DFT results

We ran harmonic transition-state theory on optB88-vdW//rev-vdW-DF2 on the bond-breaking step that turns adsorbed HCHO into adsorbed CH2 plus oxygen adatom on Co/Si-terminated CoSi2(110) (remark: the same calculation in rev-vdW-DF2 missed its lab check on barriers) and found that its base-10 logarithm of the forward reaction rate constant in s⁻¹ at 200 °C is 5.9, its base-10 logarithm of the forward reaction rate constant in s⁻¹ at 300 °C is 7.2, its base-10 logarithm of the forward reaction rate constant in s⁻¹ at 400 °C is 8.0, its 300 °C reverse rate constant per site at unit coverages, log10(k/s⁻¹) is -4.6 and its log10 of the reactive sticking probability at 300 °C is 0.0. We ran harmonic transition-state theory on RPBE//rev-vdW-DF2 on the reaction CH3OH* → CH3* + OH* on Rh(111) precovered with 1.9 (Cp) per nm² (1.57 nm² cell) (remark: a lower path, on which other bonds change too, may exist) and found that its base-10 logarithm of the forward reaction rate constant in s⁻¹ at 200 °C is -12.0, its base-10 logarithm of the forward reaction rate constant in s⁻¹ at 300 °C is -7.8, its base-10 logarithm of the forward reaction rate constant in s⁻¹ at 400 °C is -4.9, its 300 °C reverse rate constant per site at unit coverages, log10(k/s⁻¹) is -6.0 and its log10 of the reactive sticking probability at 300 °C, assuming no blocking by the layer is -23.4. When the reaction Ti(CH3)2Cp2* → Ti(cyclo[CCHCHCHCH])(CH3)2(Cp)* + H* on Si/Ti-terminated C54-TiSi2(131) (axes a < b < c) is calculated with harmonic transition-state theory on rev-vdW-DF2 (remark: this method missed its lab check on barriers), the base-10 logarithm of the forward reaction rate constant in s⁻¹ at 200 °C is 4.3, the base-10 logarithm of the forward reaction rate constant in s⁻¹ at 300 °C is 5.8, the base-10 logarithm of the forward reaction rate constant in s⁻¹ at 400 °C is 6.8 and the log10 of the reactive sticking probability at 300 °C is 0.0. When the decomposition of adsorbed hexafluoroacetylacetonate to adsorbed CF3C(O)CC(CF3)O and adsorbed H on Ir(100) (hfac: hexafluoroacetylacetonate) is calculated with harmonic transition-state theory on optB88-vdW//rev-vdW-DF2 (remark: the same calculation in rev-vdW-DF2 missed its lab check on barriers), the base-10 logarithm of the forward reaction rate constant in s⁻¹ at 200 °C is 4.9, the base-10 logarithm of the forward reaction rate constant in s⁻¹ at 300 °C is 6.4, the base-10 logarithm of the forward reaction rate constant in s⁻¹ at 400 °C is 7.4 and the 300 °C reverse rate constant per site at unit coverages, log10(k/s⁻¹) is 4.1. We ran harmonic transition-state theory on RPBE//rev-vdW-DF2 on Co(CO)4* → Co(CO)3* + CO* over CoSi(100) terminated by Co and Si, CH3 precoverage 5.1 nm⁻² (simulation cell of 1.17 nm² in the surface plane) (remark: a pose with a barely broken bond is lower; an adsorbed state may be short-lived; it may split as it lands; the barrier may be too low, as DFT didn't follow the whole path; no saddle was found on the path; may be too fast, as any rise to the separated fragments isn't counted) and found that its base-10 logarithm of the forward reaction rate constant in s⁻¹ at 200 °C is 11.0, its base-10 logarithm of the forward reaction rate constant in s⁻¹ at 300 °C is 11.3 and its base-10 logarithm of the forward reaction rate constant in s⁻¹ at 400 °C is 11.6. We ran harmonic transition-state theory on optB88-vdW//rev-vdW-DF2 on the reaction Ni(iPr-amd)2* → Ni(CH3CH(CH3)NC(CH3)NC(CH3)CH3)(iPr-amd)* + H* on Al/Ni-terminated NiAl(110) precovered with 8.5 H per nm² (1.64 nm² cell, iPr-amd: N,N'-diisopropylacetamidinate) (remark: the same calculation in rev-vdW-DF2 missed its lab check on clean surfaces' barriers; the barrier may be far too high, as the path may not begin at the reactant's lowest pose; the surface itself rearranges; may be too fast, as any rise to the separated fragments isn't counted) and found that its base-10 logarithm of the forward reaction rate constant in s⁻¹ at 200 °C is 6.4, its base-10 logarithm of the forward reaction rate constant in s⁻¹ at 300 °C is 7.7 and its base-10 logarithm of the forward reaction rate constant in s⁻¹ at 400 °C is 8.6. We ran harmonic transition-state theory on r2SCAN+rVV10//rev-vdW-DF2 on SiH3Cl* dissociation to SiH3* and Cl* on the Ni/Si-terminated NiSi(111) surface at a preadsorbed CH2CHCH2 coverage of 1.7 nm⁻² (simulation cell of 1.16 nm² in the surface plane) (remark: the same calculation in rev-vdW-DF2 missed its lab check on clean surfaces' barriers) and found that its base-10 logarithm of the forward reaction rate constant in s⁻¹ at 200 °C is 10.1, its base-10 logarithm of the forward reaction rate constant in s⁻¹ at 300 °C is 10.5, its base-10 logarithm of the forward reaction rate constant in s⁻¹ at 400 °C is 10.7, its 300 °C reverse rate constant per site at unit coverages, log10(k/s⁻¹) is -1.8 and its log10 of the reactive sticking probability at 300 °C, assuming no blocking by the layer is -0.5. We ran harmonic transition-state theory on RPBE//rev-vdW-DF2 on the loss of one O atom from adsorbed MoO2Cl2 to the Mo(321) surface, leaving MoOCl2* and O*, at a CO precoverage of 7.2 per nm² (simulation cell of 1.11 nm² in the surface plane) (remark: the layer rearranges into a higher form than its reference, and a lower one may exist; it may split as it lands; may be too fast, as any rise to the separated fragments isn't counted) and found that its base-10 logarithm of the forward reaction rate constant in s⁻¹ at 200 °C is 8.8, its base-10 logarithm of the forward reaction rate constant in s⁻¹ at 300 °C is 9.6 and its base-10 logarithm of the forward reaction rate constant in s⁻¹ at 400 °C is 10.1. When the elementary step CH2N* → CH2* + N* on the Al/Cu-terminated θ-CuAl2(101) surface is calculated with harmonic transition-state theory on RPBE//rev-vdW-DF2, the base-10 logarithm of the forward reaction rate constant in s⁻¹ at 200 °C is 1.4, the base-10 logarithm of the forward reaction rate constant in s⁻¹ at 300 °C is 3.6 and the base-10 logarithm of the forward reaction rate constant in s⁻¹ at 400 °C is 5.1. When the reaction Ru(CO)4* → Ru(CO)3* + CO* on Ru/Si-terminated CsCl-type RuSi(110) precovered with 16.5 Ru per nm² (simulation cell of 0.97 nm² in the surface plane) is calculated with harmonic transition-state theory on r2SCAN+rVV10//rev-vdW-DF2 (remark: the same calculation in rev-vdW-DF2 missed its lab check on clean surfaces' barriers; the program warned about an electronic state; an adsorbed state may be short-lived; it may split as it lands; may be too fast, as any rise to the separated fragments isn't counted), the base-10 logarithm of the forward reaction rate constant in s⁻¹ at 200 °C is 12.6, the base-10 logarithm of the forward reaction rate constant in s⁻¹ at 300 °C is 12.6 and the base-10 logarithm of the forward reaction rate constant in s⁻¹ at 400 °C is 12.6. When Al(CH3CH(CH2)CH3)3 + RuCl2(CO)3 → Al(CH3CH(CH2)CH3)3Cl + RuCl(CO)3 (all species adsorbed, RuAl(110), Al/Ru termination) is calculated with harmonic transition-state theory on rev-vdW-DF2 (remark: this method missed its lab check on barriers; close to its periodic image, so may depend on the cell's size; a much lower path may exist; only an estimate, as no saddle converged), the log10 of the forward reaction rate per site in s⁻¹ at unit coverages and 200 °C is -21.9, the log10 of the forward reaction rate per site in s⁻¹ at unit coverages and 300 °C is -15.7, the log10 of the forward reaction rate per site in s⁻¹ at unit coverages and 400 °C is -11.3 and the 300 °C reverse rate constant per site at unit coverages, log10(k/s⁻¹) is -13.8. When the bond-breaking step that turns adsorbed Hf(NH3)Br2 into adsorbed Hf(NH2)Br2 plus hydrogen adatom on Hf/N-terminated HfN(100) is calculated with harmonic transition-state theory on rev-vdW-DF2 (remark: this method missed its lab check on barriers; the barrier may be too low, as DFT didn't follow the whole path), the base-10 logarithm of the forward reaction rate constant in s⁻¹ at 200 °C is 7.2, the base-10 logarithm of the forward reaction rate constant in s⁻¹ at 300 °C is 8.0, the base-10 logarithm of the forward reaction rate constant in s⁻¹ at 400 °C is 8.7 and the 300 °C reverse rate constant per site at unit coverages, log10(k/s⁻¹) is -1.5. We ran harmonic transition-state theory on optB88-vdW//rev-vdW-DF2 on the reaction Ru(Me-amd)2(CO)2* + O* → Ru(CH3NC(CH3)NCH2)(Me-amd)(CO)2* + OH* on Ru(0001) precovered with 5.0 O per nm² (1.59 nm² cell, Me-amd: N,N'-dimethylacetamidinate) (remark: the same calculation in rev-vdW-DF2 missed its lab check on clean surfaces' barriers; may be too fast, as any rise to the separated fragments isn't counted) and found that its log10 of the forward reaction rate per site in s⁻¹ at unit coverages and 200 °C is -1.9, its log10 of the forward reaction rate per site in s⁻¹ at unit coverages and 300 °C is 0.6 and its log10 of the forward reaction rate per site in s⁻¹ at unit coverages and 400 °C is 2.4. We ran harmonic transition-state theory on r2SCAN+rVV10//rev-vdW-DF2 on the splitting of adsorbed SiBrI2 into adsorbed SiI2 and one bromine adatom on the silicon-terminated (210) face of HfSi (axis lengths b < c < a) (remark: the same calculation in rev-vdW-DF2 missed its lab check on barriers; the saddle is mainly another motion than the bond's breaking; further bonds break past the saddle) and found that its base-10 logarithm of the forward reaction rate constant in s⁻¹ at 200 °C is 11.6, its base-10 logarithm of the forward reaction rate constant in s⁻¹ at 300 °C is 11.8, its base-10 logarithm of the forward reaction rate constant in s⁻¹ at 400 °C is 11.9 and its 300 °C reverse rate constant per site at unit coverages, log10(k/s⁻¹) is 7.0. When the reaction cyclo[C(CH)CCHCHCH]* → cyclo[C(CH)CCCHCH]* + H* on Al-terminated Ni2Al3(10-11) is calculated with harmonic transition-state theory on rev-vdW-DF2 (remark: this method missed its lab check on barriers), the base-10 logarithm of the forward reaction rate constant in s⁻¹ at 200 °C is 1.0, the base-10 logarithm of the forward reaction rate constant in s⁻¹ at 300 °C is 3.1, the base-10 logarithm of the forward reaction rate constant in s⁻¹ at 400 °C is 4.6 and the 300 °C reverse rate constant per site at unit coverages, log10(k/s⁻¹) is 2.3. When the reaction (Cp)* → cyclo[CCHCHCHCH]* + H* on Mo/Si-terminated tetragonal MoSi2(110) is calculated with harmonic transition-state theory on r2SCAN+rVV10//rev-vdW-DF2 (remark: the same calculation in rev-vdW-DF2 missed its lab check on barriers), the base-10 logarithm of the forward reaction rate constant in s⁻¹ at 200 °C is 5.5, the base-10 logarithm of the forward reaction rate constant in s⁻¹ at 300 °C is 7.0, the base-10 logarithm of the forward reaction rate constant in s⁻¹ at 400 °C is 8.1 and the 300 °C reverse rate constant per site at unit coverages, log10(k/s⁻¹) is 5.5. When the bond-breaking step that turns adsorbed CH2NH2 into adsorbed CHNH2 plus hydrogen adatom on Si/Ti-terminated Ti5Si3(0001) is calculated with harmonic transition-state theory on rev-vdW-DF2 (remark: this method missed its lab check on barriers; the program warned about an electronic state; the barrier may be too low, as DFT didn't follow the whole path), the base-10 logarithm of the forward reaction rate constant in s⁻¹ at 200 °C is 4.6, the base-10 logarithm of the forward reaction rate constant in s⁻¹ at 300 °C is 6.2, the base-10 logarithm of the forward reaction rate constant in s⁻¹ at 400 °C is 7.3 and the 300 °C reverse rate constant per site at unit coverages, log10(k/s⁻¹) is -1.2. When the step W(CH3)6* + H* -> W(CH3)5* + CH4* on Si-terminated tetragonal WSi2(112) at 7.2 H per nm² precoverage (simulation cell of 1.24 nm² in the surface plane) is calculated with harmonic transition-state theory on rev-vdW-DF2 (remark: this method missed its lab check on clean surfaces' barriers; the layer rearranges into a higher form than its reference, and a lower one may exist; may be too fast, as any rise to the separated fragments isn't counted), the log10 of the forward reaction rate per site in s⁻¹ at unit coverages and 200 °C is 7.7, the log10 of the forward reaction rate per site in s⁻¹ at unit coverages and 300 °C is 8.5 and the log10 of the forward reaction rate per site in s⁻¹ at unit coverages and 400 °C is 9.1. We ran harmonic transition-state theory on r2SCAN+rVV10//rev-vdW-DF2 on the reaction Cu(CF3C(O)CC(CF3)O)(vtms)* → Cu(vtms)* + CF3C(O)CC(CF3)O* on Al/Cu-terminated η2-CuAl(001) (axes b < c < a) (vtms: vinyltrimethylsilane, SiC5H12) (remark: the same calculation in rev-vdW-DF2 missed its lab check on barriers) and found that its base-10 logarithm of the forward reaction rate constant in s⁻¹ at 200 °C is 11.4, its base-10 logarithm of the forward reaction rate constant in s⁻¹ at 300 °C is 11.6, its base-10 logarithm of the forward reaction rate constant in s⁻¹ at 400 °C is 11.8 and its 300 °C reverse rate constant per site at unit coverages, log10(k/s⁻¹) is 5.2.